Q: What does DFT-HSE06 give for ZrRu6Si4 (P-6m2)?
A: The lowest optical phonon at the zone centre (negative if imaginary) is 96.43 cm⁻¹.

Q: What does DFT (LDA) give for SnCd3Te4 (I-42m)?
A: The lowest optical phonon at the zone centre (negative if imaginary) is 22.03 cm⁻¹.